DFT results

crystal & symmetry & case & method & remark & local magnetic moment on the Re atom in charge state +2, within its PAW sphere [Bohr magnetons] & local magnetic moment on the Re atom in charge state 0, within its PAW sphere [Bohr magnetons] & local magnetic moment on the Re atom in charge state -2, within its PAW sphere [Bohr magnetons] \\
\hline
cristobalite-like germanium diselenide & I-42d & substitutional rhenium on the germanium site & r²SCAN+rVV10 & the spin is unsure; this charge state isn't settled & 0.54 & 0.67 & 0.57 \\